ScAu/gallium nitride (0001) interface by r2SCAN with HSE06 band edges (remark: this method failed its lab check) => Schottky barrier Φ$_n$ 1.01 eV, Schottky barrier Φ$_p$ 2.14 eV
cadmium(0001) bonded to YLF(112) by r2SCAN+rVV10 with HSE06 band edges => Schottky barrier Φ$_n$ 3.63 eV
Sr$_5$Si$_3$/silicon(100) interface, with segregated Sb by r2SCAN with HSE06 band edges (remark: this method failed its lab check) => Schottky barrier Φ$_n$ 0.36 eV, Schottky barrier Φ$_p$ 0.76 eV
P42/mnm IrO2(100) on F-43m BP(110) by r2SCAN+rVV10 with HSE06 band edges (remark: this method failed a lab check: a barrier's change between two metals on one substrate) => Schottky barrier Φ$_n$ 1.67 eV, Schottky barrier Φ$_p$ 0.28 eV
TiCr$_2$/zinc selenide (110) interface by r2SCAN with HSE06 band edges (remark: this method failed its lab check) => Schottky barrier Φ$_n$ 0.32 eV, Schottky barrier Φ$_p$ 1.97 eV
nickel(111) bonded to lithium gallate (010) by r2SCAN+rVV10 with HSE06 band edges => Schottky barrier Φ$_n$ 1.69 eV
ruthenium(0001) (P6$_3$/mmc)/calcium fluoride (111) (Fm$\bar{3}$m) contact by r2SCAN+rVV10 with HSE06 band edges (remark: this method failed a lab check: a barrier's change between two metals on one substrate) => Schottky barrier Φ$_n$ 3.38 eV, Schottky barrier Φ$_p$ 6.12 eV
platinum(111) bonded to zinc metatitanate (10$\bar{1}$4) by r2SCAN+rVV10 with HSE06 band edges => Schottky barrier Φ$_n$ 2.16 eV
a-Ga$_{0.6}$Zr$_{0.4}$O$_{1.7}$/silicon interface by r2SCAN with hybrid band edges (remark: a learned potential made the glass; this method failed its lab check) => conduction band offset (Ga$_{0.6}$Zr$_{0.4}$O$_{1.7}$ relative to Si) -0.024 eV, valence band offset (Si relative to Ga$_{0.6}$Zr$_{0.4}$O$_{1.7}$) 4.195 eV
R-3m PtCoO2(0001) on P63/mmc CaIn2P2(0001) by r2SCAN+rVV10 with HSE06 band edges (remark: this method failed a lab check: a barrier's change between two metals on one substrate) => Schottky barrier Φ$_n$ 1.08 eV, Schottky barrier Φ$_p$ 0.06 eV
Pnma Ru2Si(010) on I4/mmm Ba4As2O(001) by r2SCAN+rVV10 with HSE06 band edges (remark: this method failed a lab check: a barrier's change between two metals on one substrate) => Schottky barrier Φ$_n$ -0.27 eV, Schottky barrier Φ$_p$ 1.40 eV
yttrium/β-Ga$_2$O$_3$(001) interface by r2SCAN with HSE06 band edges (remark: this method failed its lab check) => Schottky barrier Φ$_n$ -0.04 eV, Schottky barrier Φ$_p$ 4.23 eV
ruthenium(0001) bonded to tin monoxide (001) by r2SCAN+rVV10 with HSE06 band edges => Schottky barrier Φ$_n$ -0.05 eV
nickel monosilicide (001) (Pnma)/Sr$_2$ZnN$_2$(001) (I4/mmm) contact by r2SCAN+rVV10 with HSE06 band edges (remark: this method failed a lab check: a barrier's change between two metals on one substrate) => Schottky barrier Φ$_n$ 0.64 eV, Schottky barrier Φ$_p$ 0.98 eV
YIn/SiGe(110) interface by r2SCAN with HSE06 band edges (remark: this method failed its lab check) => Schottky barrier Φ$_n$ 0.67 eV, Schottky barrier Φ$_p$ 0.36 eV
a-HfTiO$_4$/gallium phosphide interface by r2SCAN with hybrid band edges (remark: a learned potential made the glass; this method failed its lab check) => conduction band offset (HfTiO$_4$ relative to GaP) 0.524 eV, valence band offset (GaP relative to HfTiO$_4$) 2.368 eV
Ge in place of Si at the interface of NiSi2(110) on Si(110), 1.59×10¹⁴ per cm² by HSE06 hybrid DFT (remark: an idealized interface; the same calculation in r2SCAN failed its lab check) => electron injection barrier at the contact 0.46 eV, p-type Schottky barrier height 0.69 eV
SrMg(100) (Pm$\bar{3}$m)/BaAgSb(10$\bar{1}$0) (P6$_3$/mmc) contact by r2SCAN+rVV10 with HSE06 band edges (remark: this method failed a lab check: a barrier's change between two metals on one substrate) => Schottky barrier Φ$_n$ 0.48 eV, Schottky barrier Φ$_p$ -0.13 eV
dinickel boride/β-Ga$_2$O$_3$(100) interface by r2SCAN with HSE06 band edges (remark: this method failed its lab check) => Schottky barrier Φ$_n$ 0.35 eV, Schottky barrier Φ$_p$ 3.84 eV
tantalum(100) (Im$\bar{3}$m)/scandium nitride (100) (Fm$\bar{3}$m) contact by r2SCAN+rVV10 with HSE06 band edges (remark: this method failed a lab check: a barrier's change between two metals on one substrate) => Schottky barrier Φ$_n$ -0.08 eV, Schottky barrier Φ$_p$ 1.00 eV
a-Y$_{0.6}$Al$_{0.4}$O$_{1.5}$/InGaAs$_2$ interface by r2SCAN with hybrid band edges (remark: a learned potential made the glass; this method failed its lab check) => conduction band offset (Y$_{0.6}$Al$_{0.4}$O$_{1.5}$ relative to InGaAs$_2$) 2.941 eV, valence band offset (InGaAs$_2$ relative to Y$_{0.6}$Al$_{0.4}$O$_{1.5}$) 2.744 eV
SrAg$_5$(0001) (P6/mmm)/La$_4$Ti$_3$O$_{12}$(0001) (R$\bar{3}$) contact by r2SCAN+rVV10 with HSE06 band edges (remark: this method failed a lab check: a barrier's change between two metals on one substrate) => Schottky barrier Φ$_n$ 0.39 eV, Schottky barrier Φ$_p$ 4.10 eV
pentaniobium trisilicide/silicon(111) interface, with segregated Ir by r2SCAN with HSE06 band edges (remark: this method failed its lab check) => Schottky barrier Φ$_n$ 0.51 eV, Schottky barrier Φ$_p$ 0.61 eV
TaV$_2$/6H-SiC(000$\bar{1}$) interface by r2SCAN with HSE06 band edges (remark: this method failed its lab check) => Schottky barrier Φ$_n$ 1.55 eV, Schottky barrier Φ$_p$ 1.35 eV
cobalt aluminide/InGaP$_2$(001) interface by r2SCAN with HSE06 band edges (remark: this method failed a lab check: a barrier's change between two contacts on one III–V crystal; this method failed a lab check: a barrier's change between two nitrides or other such compounds on Si or Ge) => Schottky barrier Φ$_n$ 0.70 eV, Schottky barrier Φ$_p$ 1.03 eV
P42/mnm RuO2(110) on R-3m SrNiF6(11-20) by r2SCAN+rVV10 with HSE06 band edges (remark: this method failed a lab check: a barrier's change between two metals on one substrate) => Schottky barrier Φ$_n$ 0.55 eV, Schottky barrier Φ$_p$ 3.29 eV
tungsten mononitride/4H-SiC(000$\bar{1}$) interface by r2SCAN with HSE06 band edges (remark: this method failed its lab check) => Schottky barrier Φ$_n$ 1.22 eV, Schottky barrier Φ$_p$ 1.92 eV [observed: WN on SiC (4H): Schottky barrier for electrons = 0.91 eV (n-type, before anneal)]
C49-TiSi2 on Si(110), with segregated Ge by r2SCAN with HSE06 band edges (remark: this method failed its lab check) => Schottky barrier Φ$_n$ 0.40 eV, Schottky barrier Φ$_p$ 0.71 eV
HfPt$_3$/indium phosphide (100) interface by r2SCAN with HSE06 band edges (remark: this method failed its lab check) => Schottky barrier Φ$_n$ 0.36 eV, Schottky barrier Φ$_p$ 0.98 eV
TiW(111) (Fd$\bar{3}$m) [bcc (111)]/copper tungsten sulfide (001) (I$\bar{4}$2m) contact by r2SCAN+rVV10 with HSE06 band edges (remark: this method failed a lab check: a barrier's change between two metals on one substrate) => Schottky barrier Φ$_n$ 0.49 eV, Schottky barrier Φ$_p$ 1.82 eV
titanium hydride/zinc oxide (10$\bar{1}$0) interface by r2SCAN with HSE06 band edges (remark: this method failed its lab check) => Schottky barrier Φ$_n$ -0.24 eV, Schottky barrier Φ$_p$ 2.74 eV
lutetium monosilicide/InGaP$_2$(001) interface by r2SCAN with HSE06 band edges (remark: this method failed its lab check) => Schottky barrier Φ$_n$ 0.70 eV, Schottky barrier Φ$_p$ 1.03 eV